1. B2 AuMg(211) slab [#221]: r2SCAN meta-GGA workfunction 3.95 eV
2. ZnK2SiSe4(301) slab [#121]: r2SCAN meta-GGA surface energy γ 0.34 J m⁻²
3. Ba4Sb2O [#129]: an optimally tuned hybrid with spin-orbit coupling calculated band gap E_g 1.20 eV
4. ZnRhP(001) slab [#62]: r2SCAN meta-GGA surface energy γ 1.02 J m⁻²
5. Hf2Os4AlSb [P4/mmm]: r2SCAN meta-GGA mass per unit volume 16.42 g/cm³, decomposition energy (negative if stable) 64 meV per atom, E_coh per atom 6.87 eV/atom
6. Al2MgSi10O24 [#1]: DFT (PBEsol) calculated minimum direct band gap 4.23 eV
7. ScBaSiO4F [#15]: HSE06 hybrid DFT calculated minimum direct band gap 6.02 eV
8. inverse spinel SnZn2O4 [#74]: r²SCANh total magnetic moment per atom 0.00 μB per atom
9. WTa3Si2(001) slab [#42]: r2SCAN meta-GGA surface energy γ 2.79 J m⁻²
10. VTi2O5(100) slab [#63]: r2SCAN meta-GGA workfunction 3.52 eV
11. HfNiCa2O6 [#14]: r2SCAN meta-GGA total magnetic moment per atom 0.00 μB per atom
12. YHfTaO6 [Pna21]: HSE06 hybrid DFT total magnetic moment per atom 0.00 μB per atom
13. Cu4Bi4S9 [#62]: HSE06 hybrid DFT calculated band gap E_g 1.55 eV
14. 2H-TaS2: r²SCAN+rVV10 mass per unit volume 6.96 g/cm³, decomposition energy (negative if stable) -12 meV per atom; vs observed: density 6.86 g/cm³ (hexagonal)
15. YCeN2 [#166]: DFT (PBEsol) shear modulus 100 GPa, E 251 GPa
16. Au3CuY2 [#8]: r2SCAN meta-GGA mean atomic volume 20.6 Å³/atom